* vacant O site near the interface between SiO$_2$ and relaxed Si$_{0.5}$Ge$_{0.5}$(001), 0.0 angstroms inside the SiO$_2$ (amorphous) from interface 1: r2SCAN (remark: one site in one model; shallow levels aren't counted) stable charge from the valence band maximum to the conduction band minimum of Si$_{0.5}$Ge$_{0.5}$ 0.00 e